Calculated properties

At the DFT-HSE06 level, CuCo4InTe8 (space group F-43m) (remark: without spin-orbit coupling) shows a calculated band gap of 0.28 eV.
At the DFT-r2SCAN level, Na$_2$SiO$_3$ (space group #36) shows a density ρ of 2.65 g/cm3, a decomposition energy (negative if stable) of -46 meV/atom and a cohesion energy of 5.11 eV atom⁻¹. When Na2SiO3 (Cmc21) is measured, the density is 2.61 g/cm³ (orthorhombic, 293 K).